monoclinic ZrO$_{2}$, Nb–Cl defect pair (Nb$_{\mathrm{Zr}}$–Cl$_{\mathrm{O}}$), charge -1, spin 1/2, on the O site with 3 Zr at a mean 2.09 Å, about C1 symmetry, nucleus: Cl with 1 Nb at 2.39 Å, 2 Zr at 2.45 to 2.61 Å and 3 O at 2.64 to 2.72 Å, part of the defect, 2.39 Å from the atom with the most spin | HSE | quadrupole coupling eQVzz/h of ³⁵Cl 11.3 MHz | field-gradient asymmetry η 0.80 | net spin on the atom (in its Voronoi cell) 0.027 electrons | net p spin on the atom (in its PAW sphere) -0.004 electrons | net d spin on the atom (in its PAW sphere) 0.009 electrons